First-principles data

Crystal; Space group; System; Functional; Remark; Result
amorphous Si₂N₂O network; -; reaction Si-O + NH3 → Si-NH2 + H-O of one molecule with one Si-O bond, at one 1.63 Å bond picked for a low transition state, with the attacked Si bonded to 3 O and 1 N, and the leaving O to 2 Si at an angle of 120° to the bond; transition-state theory on r2SCAN+rVV10; "not checked against measurements; a learned potential made the glass; the attacked bond doesn't fully break; no tunnelling or back reaction"; common logarithm of the preexponential factor A in s⁻¹ (T = 900 °C, zero-point contribution included) 13.6
amorphous InGaZnO_x (In/Ga/Zn molar ratio 1/3/2); -; "Ga atom (bonded to 5 O; 2.55 Å from the defect) at interstitial H (charge -1; as a hydroxyl; nearest metals Zn at 2.4 Å, Zn at 2.5 Å, Ga at 2.5 Å, Zn at 2.8 Å and In at 3.1 Å)"; r²SCAN; "not checked against measurements; a learned potential made the glass; metals trap two of the electrons, and in HSE06 such forms are almost never as stable as charge +1; includes a lasting rearrangement of the glass; without the cell's charged background, about 0.2 eV higher per unit of positive charge; with the core hole its sign may differ"; "initial-state chemical shift of the Ga 1s binding energy from its mean in the defect-free film -0.13 eV; initial-state ΔBE(Ga 1s) vs. the same atom without the defect -0.23 eV"
HF adsorbed on hydroxylated monoclinic HfO2(001), with 7.6 bridging OH per nm²; -; coverage 0.95 per nm², reacted: split into F (on Hf) and H (on O), 1 F-H bond opened; HSE06-D3//r2SCAN+rVV10; "not checked against measurements; other products may be lower"; reaction energy for chemisorption from the gas, with reaction at the surface (negative = exothermic) -1.53 eV
zinc-blende indium phosphide; F4̄3m, cubic; Ta atom occupying an In lattice site, charge +2, no free-carrier scattering, 1e20 defects/cm³; r2SCAN + T-matrix and Boltzmann transport; "this method missed its lab check on dopants that give free carriers; the defect's scattering is probably a little low"; "mean defect-induced phonon scattering rate at 0.5 THz 0.061 ns⁻¹; mean defect-induced phonon scattering rate at 1 THz 1.8 ns⁻¹; mean defect-induced phonon scattering rate at 1.5 THz 23 ns⁻¹; mean defect-induced phonon scattering rate at 2 THz 48 ns⁻¹; mean defect-induced phonon scattering rate at 3 THz 31 ns⁻¹"
180° polarization domain wall on (213̄0) in wurtzite-structure Al₀.₅₄₆Sc₀.₄₅₄N; -; an IDB* with a kink every 2½ cells, whose step moves those kinks, one random arrangement of 216 sites; r2SCAN+rVV10; not checked against measurements; EDW 201 mJ/m²
a-In-Zn-O (cation ratio In:Zn = 2:1); -; "O atom (neighbours Zn at 1.97 Å (which has 4 O), In at 2.11 Å (4 O), In at 2.17 Å (6 O); 2.33 Å from the defect) at an O vacancy (charge +2; the missing O was bonded to 3 In and 1 Zn; nearest metals In at 2.1 Å, In at 2.2 Å, Zn at 2.3 Å, In at 2.7 Å and Zn at 3.2 Å)"; r²SCAN; "such values missed their lab check; a learned potential made the glass; includes a lasting rearrangement of the glass"; "¹⁷O QCC (C_Q) 4.96 MHz; electric-field-gradient (EFG) asymmetry η 0.37"
cadmium sulfide; P6₃mc, hexagonal; copper on a cadmium site at an I2-type (0001) stacking fault, charge -1; r²SCAN; -; "Bader charge on Cu at the site closest to the fault plane 0.55 e; nearest-neighbour distance of Cu at the site closest to the fault plane 2.335 Å; Bader charge on Cu in the bulk-like region far from the fault 0.55 e; nearest-neighbor distance of Cu far from the fault 2.331 Å"
copper; Fm3̄m, cubic; Ti_Cu–P_Cu defect pair, 108-site supercell, 4.45 Å apart, on lattice sites 4.37 Å apart, sharing 2 host neighbours; r²SCAN; this method missed its lab check on indium's pairs in Cu and Ag; E_bind (> 0 attractive, < 0 repulsive) 0.018 eV
elementary step CNH₂* + * → CNH* + H* on Al₃Ta(110) with Al termination; -; -; rev-vdW-DF2; not checked against measurements; energy change of the surface reaction, each species adsorbed on its own 0.33 eV
vacant O site in amorphous In–Zn oxide (In:Zn = 1:2); -; mean over samples, Fermi level at the conduction band minimum, against ½O2; HSE06 (relaxed in HSE06); "a learned potential made the glass; not checked against measurements"; formation plus migration energy for long-range diffusion, from the lowest-energy site, charge state +2 2.89 eV
Si(110):H with one H on every atop site; -; "band of the rock of CH3 bonded to Si (mixed with the antisymmetric Si-C stretch of CH3 bonded to Si; the 3rd highest in wavenumber of 3 such; 2 modes per cell) at the reacting site after the step Si-H* + SiMe3(NMe2) → Si-SiMe3* + HNMe2, 1.3 nm² cell"; r2SCAN+rVV10; the product may have lower forms; "lowest harmonic frequency in the band 679 cm^-1; ν̃_harm of the band's highest-wavenumber component 691 cm^-1"
gas-phase reaction YCl3(PMe3) → YCl3 + PMe3; -; -; PBE0-D3(BJ); -; "reactant Y-P distance to the leaving group 2.827 Å; total Wiberg-Mayer bond order to the leaving ligand 0.55; relaxed force constant (1/compliance constant) of the scissile bond 77 N/m; Bader charge of the leaving ligand in the reactant 0.15 e; bond snapping energy (electronic, unrelaxed fragments) 167 kJ/mol"
a-InGaZnO₄ at a low density of 5.53 g/cm³; -; "Zn atom (with a share of the trapped electrons; neighbours O at 1.88 Å; H at 1.64 Å; nearest metal In at 2.58 Å; 1.64 Å from the defect) at an O vacancy holding one H (charge -1; as H on metal; the missing O was bonded to 1 Ga and 2 Zn; nearest metals Zn at 1.8 Å, Zn at 2.5 Å, Ga at 2.7 Å, Zn at 3.4 Å and Ga at 3.8 Å)"; LAK on r2SCAN geometries; "such values missed their lab check; a learned potential made the glass; metals trap two of the electrons, and in HSE06 such forms are almost never as stable as charge +1"; "⁶⁷Zn NQCC (C_Q) 50.6 MHz; electric-field-gradient (EFG) asymmetry η 0.13"
amorphous Si3N4 with 4.3 NH2 and 4.3 NH per nm²; -; "C atom (in C2H4O; bonded to 3 H and C) of reacted MeCHO (inserted into a surface Si-N bond), coverage 0.86 per nm²"; PBEsol ΔSCF on r2SCAN+rVV10 geometries; "its lab check passed, but had no case like this; one small patch, and a learned potential made the glass; the surface is metastable, as it has a lower form; other products may be lower"; C 1s XPS binding energy referred to the vacuum level of the surface before adsorption and calibrated to a single measured peak 289.23 eV
MoI₂* → MoI* + I* on Mo(110) already carrying 10.7 × 10¹⁴ N adatoms/cm²; -; 1.12 nm² cell; r2SCAN+rVV10//rev-vdW-DF2; "the same calculation in rev-vdW-DF2 missed its lab check on clean surfaces' barriers; the layer rearranges into a lower form than its reference; the surface itself rearranges; the layer has a lower arrangement that the search missed; the barrier may be too high, as the path starts above the reactants' lowest state; the layer rearranges into a higher form than its reference, and a lower one may exist"; reverse barrier height, Eb,rev, from products at infinite separation on the surface 1.47 eV
H/O/TiN(111) with a full O layer on the next-layer N sites and an H:O ratio of 1:3, H sitting on O; -; reaction O-H* + Ru(EtCp)2 → O-Ru(EtCp)* + EtCpH (Ru(EtCp)2 = bis(ethylcyclopentadienyl)ruthenium), 0.93 nm² cell, gas at 10 Pa; transition-state theory on rev-vdW-DF2//r2SCAN+rVV10; "this method missed its lab check on sticking probabilities; a higher saddle may lie on the way; crowded by its periodic images; the path was followed in a higher electronic state; the saddle covers only part of the step"; "log10(net TOF / s⁻¹) at 150 °C, without competing reactions -13.9; log10(net TOF / s⁻¹) at 250 °C, without competing reactions -11.4; log10(net TOF / s⁻¹) at 350 °C, without competing reactions -9.7; log10(net TOF / s⁻¹) at 450 °C, without competing reactions -8.4"
elementary step CH₃CHCH₃* + * → CH₃CCH₃* + H* on Al₃Ti(110) with Al termination; -; -; rev-vdW-DF2; this method missed its lab check; transition-state energy relative to the adsorbed reactant 1.40 eV
the gas-phase dissociation MoF5(NH2) → MoF5 + NH2; -; -; ωB97M-V//ωB97X-D3(BJ); not checked against measurements; ΔE_diss(0 K) 2.01 eV
electron-induced dipolar dissociation (DD) of an isolated PbCl molecule into Pb⁺ and Cl⁻; -; -; CCSD(T)//ωB97X-D3(BJ); not checked against measurements; thermochemical threshold at 0 K 6.69 eV
fluorite-type nickel disilicide; -; W atom occupying a Ni lattice site; RPBE; not checked against measurements; elastic dipole P, with Pij = P δij (positive for expansion of the host) 6.8 eV
gaseous Au(N2); -; name: (dinitrogen)gold; ωB97M-V without VV10//ωB97X-D3(BJ); -; dipole moment μ 0.19 D
rutile TiO₂ supercell (16 formula units) containing 1 oxygen vacancy and 2 Al substituting for Ti; -; lowest arrangement found, (110) film clamped to the lattice of SnO2, space group P1, the ideal rutile cell's axes a ≤ b; GGA-PBEsol; "not checked against measurements; the rutile cell can't hold a distortion that may lower it; for one orientation of the dopants; the cell is polar, so this may be a frozen ferroelectric's response; undoped rutile TiO2 comes out much too soft; includes local shifts around the defects"; point-charge polarization with formal ionic charges 8.9 μC/cm2
α-quartz silica; -; Pt atom occupying a Si lattice site; r²SCAN; the spin is unsure; on-site magnetic moment of Pt in the -1 charge state, integrated over the PAW sphere 0.58 μ_B
gaseous PdS; -; name: palladium monosulfide; ωB97X-D3(BJ); -; Pd–S distance 2.098 Å
chd adsorbed on Si-terminated tetragonal MoSi2(112); -; chd: 1,3-cyclohexadiene; r2SCAN+rVV10//rev-vdW-DF2; the same calculation in rev-vdW-DF2 missed its lab check; "E_ads (negative if bound) -2.14 eV; ΔE_form (ref. CH₄(g) and H₂(g)) 5.26 eV"
BH₂OC(CH₃)(CHC(CH₃)(O)) adsorbate on Rh(211); -; -; detailed balance with unit sticking on rev-vdW-DF2; "this method missed its lab check on binding energies; some starts fell apart, so it may be short-lived"; "log₁₀ of the desorption rate coefficient in s⁻¹ at 200 °C -9.9; log₁₀ of the desorption rate coefficient in s⁻¹ at 300 °C -4.8; log₁₀ of the desorption rate coefficient in s⁻¹ at 400 °C -1.4"
the gas-phase dissociative electron attachment e⁻ + RuCpMe(CO) → RuCpMe⁻ + CO; -; -; ωB97M-V//ωB97X-D3(BJ); "not checked against measurements; far from the other functionals; a ground state's spin is unsure"; thermochemical threshold at 0 K 1.37 eV
gas-phase dissociative electron attachment e⁻ + Co(C2Me2)(CO)(NO) → Co(CO)(NO)⁻ + MeC≡CMe; -; C2Me2: 2-butyne; PBE0-D3(BJ)//ωB97X-D3(BJ); not checked against measurements; thermochemical threshold at 0 K 0.19 eV
monolayer h-BN; -; etch step F2(g) → F (near the surface, with no covalent bond to it) + F (on 1 B) (F2 breaking its F-F bond), 1.35 nm² cell; r2SCAN+rVV10; so low a frequency is only rough; lower limit for the imaginary reaction-coordinate frequency of the activated complex 198 cm^-1
the gas-phase reaction ZrCl3(NEtMe) → ZrCl3 + NEtMe; -; -; a collision-limit estimate on ωB97M(2)//PBE0-D3(BJ); not checked against measurements; "log₁₀ of the upper-bound high-pressure-limit rate coefficient in s⁻¹ at 200 °C -23.0; log₁₀ of the upper-bound high-pressure-limit rate coefficient in s⁻¹ at 300 °C -15.6; log₁₀ of the upper-bound high-pressure-limit rate coefficient in s⁻¹ at 400 °C -10.5"
reaction Al(CH3CH(CH2)CH3)(iPr-amd)* → Al(CH3CH(CH2)CH3)* + iPr-amd* on Al/Ni-terminated NiAl(110); -; iPr-amd: N,N'-diisopropylacetamidinate; RPBE//rev-vdW-DF2; "the saddle has no imaginary mode on a rigid slab; DFT didn't follow the whole path"; transition-state energy relative to the adsorbed reactant 0.86 eV
the gas-phase reaction WF4Cl2 → WF4Cl + Cl; -; -; a collision-limit estimate on PBE0-D3(BJ); not checked against measurements; "log₁₀ of the upper-bound high-pressure-limit rate coefficient in s⁻¹ at 200 °C -13.8; log₁₀ of the upper-bound high-pressure-limit rate coefficient in s⁻¹ at 300 °C -8.3; log₁₀ of the upper-bound high-pressure-limit rate coefficient in s⁻¹ at 400 °C -4.4"